Simulation summary

According to rev-vdW-DF2, Ca3Pt7Zn2 (C2/m) has a density of states N(E) averaged over approximately E_F ± 0.4 eV of 0.511 states/eV per atom. At the PBEsol level, the La(Ba) defect (5-fold site) in Ba5Al5Si (P-6m2) (1 in 15) shows a substitutional energy of -0.43 eV. According to PBEsol, the neutral Cu(W) defect (12-fold site) in W2RuCuAl4 (Pmm2) (32-atom cell) has a density of states N(E) averaged over approximately E_F ± 0.4 eV of 0.505 states/eV per atom. According to PBEsol, N substituting for S (site 1 of 2) in KS (P-62m) (1 in 18) has a computed maximum gap around the Fermi energy of 0.645 eV and a computed occupied-unoccupied gap of 0.000 eV. According to r2SCAN, the neutral V(Ta) defect in TaMo2Si6 (C222) (36-atom cell) has a density of states N(E) averaged over approximately E_F ± 0.4 eV of 0.299 states/eV per atom. According to PET-OMat-S (machine-learned potential), Ta10CuPd (P-1) has a G_Hill of 58.58 GPa, an E_Hill of 159.4 GPa, a highest zone-center phonon frequency of the computed cell of 176.6 cm⁻¹, a formation energy referenced to the C2/m phases of Ta5Cu and Ta5Pd of 1.871 meV per atom, a Voigt-Reuss-Hill Poisson ratio ν_VRH of 0.361 and a longitudinal wave speed c_L in a polycrystal of 4.158 km/s. At the HSE03 level, a (010)-oriented surface of Sc3Mn2PdGe3 (Amm2) (5.6 Å film) (remark: not the ground state; doubtful) shows a vacuum work function of 3.58 eV. At the BEEF-vdW level, a (010)-oriented surface of VNbO4 (Cmm2) (10.0 Å film) shows a vacuum work function of 5.14 eV. At the r2SCAN level, HfZrTi6N8 (Fmmm) shows a density of states N(E) averaged over approximately E_F ± 0.4 eV of 0.395 states/eV per atom and a formation energy referenced to the Pmmm phases of HfTi3N4 and ZrTi3N4 of -0.143 meV per atom. According to LDA, a (110)-oriented surface of TiPtAu (I4mm) (4.7 Å film) (remark: doubtful: it includes the strain energy of another functional's geometry) has an E_surf of 2.00 J m-2. At the r2SCAN level, the neutral V(Sb) defect in La6SnSb (P4/mmm) (32-atom cell) shows an average outward displacement of the defect's nearest neighbors of 0.101 Å and a maximum atomic displacement in the host lattice of 0.127 Å. According to r2SCAN+rVV10, the neutral Tl(Si) defect in Tl2MnSiSe4 (I-42m) (32-atom cell, from the pure elements) (remark: not the ground state; doubtful: it includes the strain energy of another functional's geometry) has a formation energy of 1.79 eV. According to WC, Ta2Nb2Se3S3 (Pm) (remark: doubtful: it includes the strain energy of another functional's geometry) has a formation energy referenced to the Pm phases of Nb4Se3S3 and Ta4Se3S3 of -3.982 meV per atom. At the PBEsol level, a (010)-oriented surface of MgPdF4 (Cmmm) (10.0 Å film) shows an E_surf of 0.28 J m-2. According to HSE06, the neutral V(Rh) defect in Ta5NbRh2 (P-4m2) (32-atom cell) has a density of states N(E) averaged over approximately E_F ± 0.4 eV of 0.568 states/eV per atom. At the MACE-MPA-0 (machine-learned potential) level, the neutral V(Ca) defect in Ca2PtO4 (Cmmm) (28-atom cell, from the pure elements) shows a formation energy of 6.83 eV. At the BEEF-vdW level, the neutral V(Y) defect in YCo3Cu2 (P6/mmm) (36-atom cell) shows a density of states N(E) averaged over approximately E_F ± 0.4 eV of 0.904 states/eV per atom, a spin polarisation near the Fermi level of -57.57 %, a net spin magnetisation per cell of 23.63 Bohr magnetons and a highest spin moment of any atom of 1.501 Bohr magnetons. According to rVV10, SnSbTe3 (P21/m) has a bulk modulus B_0 of 33 GPa. At the HSEsol level, MnFeSi (P-62m) shows a computed bandgap of 0.00 eV. At the MS0 level, Pb substituting for Sb in Zr3Ti3GaSb2 (P-62m) (1 in 6) shows a density of states N(E) averaged over approximately E_F ± 0.4 eV of 0.602 states/eV per atom. At the optB88-vdW level, a (110)-oriented surface of Ba4Mg5Y (P4/mmm) (5.8 Å film) shows a density of states N(E) averaged over approximately E_F ± 0.2 eV of 1.046 states/eV per atom. At the r2SCAN level, N substituting for S in Y2TeS (P63/mmc) (1 in 8) (remark: doubtful) shows a substitutional energy of 1.46 eV. According to r2SCAN+D3(BJ), Hf5SSe9 (P3m1) has an a of 3.740 Å and a unit-cell parameter c of 30.87 Å. At the PBEsol level, Rh4Zn2SnSi (P4/mmm) shows a density of states N(E) averaged over approximately E_F ± 0.4 eV of 0.320 states/eV per atom. At the HISS level, a (110)-oriented surface of YHf2Rh3 (P4/mmm) (9.1 Å film) shows a vacuum work function of 3.92 eV. According to TM, a neutral Sc-on-Y antisite in YScSe2 (P-3m1) (36-atom cell) has a density of states N(E) averaged over approximately E_F ± 0.4 eV of 0.650 states/eV per atom. At the PBEsol+SOC level, the Mn(Ir) defect in CeIrIn5 (P4/mmm) (1 in 4) shows a density of states N(E) averaged over approximately E_F ± 0.4 eV of 1.173 states/eV per atom, a highest spin moment of any atom of 2.716 Bohr magnetons and a highest atom-resolved orbital moment m_L in absolute value of 0.409 Bohr magnetons. According to LDA, the (001) surface of V2TiMoO8 (Immm) (9.8 Å film) has a vacuum work function of 5.22 eV. According to r2SCAN, the Si(Pd) defect in B2 PdCu (Pm-3m) (1 in 16) has a substitutional energy of -0.53 eV. According to HSE06, the Bi(S) defect (site 1 of 3) in wurtzite-stannite Cu2CdSiS4 (1 in 16) has a computed occupied-unoccupied gap of 0.776 eV, a net spin magnetisation per cell of 1 Bohr magnetons and a highest spin moment of any atom of 0.227 Bohr magnetons. At the r2SCAN level, the neutral V(Fe) defect in Zr2FeNi9 (P4/mmm) (48-atom cell) shows an average outward displacement of the defect's nearest neighbors of -0.040 Å and a maximum atomic displacement in the host lattice of 0.072 Å. At the PET-OMat-S (machine-learned potential) level, the (010) surface of KNaPdS2 (Cmc21) (22.0 Å film) shows an E_surf of 0.47 J m-2.